1. AuYBaTe2S (Cmcm, no. 63): r2SCAN+rVV10 shifted to the HSE06 gap refractive index at 589 nm (along a) 3.35, refractive index at 589 nm (along b) 3.42, refractive index at 589 nm (along c) 3.19
2. Y2AgP2O (C2/m): r2SCAN shifted to the HSE06 gap refractive index at 589 nm (along b) 3.37, refractive index at 589 nm (at 30° from a) 4.01, refractive index at 589 nm (at 15° from c) 4.09
3. C12H10Li2N4O10 (P21/m): r2SCAN+rVV10 shifted to the HSE06 gap refractive index at 589 nm (at 27° from a) 1.49, refractive index at 589 nm (at 17° from c) 1.86, refractive index at 589 nm (along b) 1.96
4. NbCl4F (P-1, no. 2): r2SCAN+rVV10 shifted to the HSE06 gap refractive index at 589 nm (at 29° from c) 1.99, refractive index at 589 nm (at 42° from b) 2.00, refractive index at 589 nm (at 15° from a) 2.26
5. UPa6N12 (R-3, no. 148): r2SCAN shifted to the HSE06 gap refractive index at 589 nm (across c) 3.19, refractive index at 589 nm (along c) 3.13
6. FeSrF5 (Cm, no. 8): r2SCAN+U shifted to the HSE06 gap refractive index at 589 nm (at 23° from a) 1.50, refractive index at 589 nm (along b) 1.51, refractive index at 589 nm (at 24° from c) 1.52
7. TiBi2O5 (Cmcm, no. 63): r2SCAN shifted to the HSE06 gap refractive index at 589 nm (along a) 2.39, refractive index at 589 nm (along b) 2.35, refractive index at 589 nm (along c) 2.59
8. Co3Li5O8 (P1, no. 1): r2SCAN+U shifted to the HSE06 gap refractive index at 589 nm (at 21° from b) 2.42, refractive index at 589 nm (at 39° from a) 2.73, refractive index at 589 nm (at 40° from c) 2.84